Task: estimate the PBEsol ΔSCF on r²SCAN+rVV10 geometries result for a surface Ti atom (bonded to 5 N, and to O of the adsorbate; 0.1 Å above the adsorbate-free surface's top heavy atom; one of 2 alike) beside intact adsorbed MoO2Cl2 on clean TiN(100) (coverage 0.86 per nm²) (remark: its lab check passed, but had no case like this).
Answer: Ti 2p3/2 binding energy shift relative to the substrate peak 0.36 eV

Q: What does r²SCAN ΔSCF on r²SCAN+rVV10 geometries give for a surface Ti atom (bonded to 8 Si, and to N of the adsorbate; level with the adsorbate-free surface's top heavy atom) beside intact adsorbed NH3 on bare (001) surface of C54-TiSi₂ (coverage 0.64 per nm²) (remark: its lab check passed, but had no case like this; the thin slab distorts; the surface is metastable, as it has a lower form)?
A: The Ti 2p3/2 binding energy shift relative to the substrate peak is 0.66 eV, the Ti 2p3/2 BE shift from the substrate line (initial-state part only) is 0.99 eV and the final-state term of ΔEB(Ti 2p3/2) relative to the substrate peak is -0.33 eV.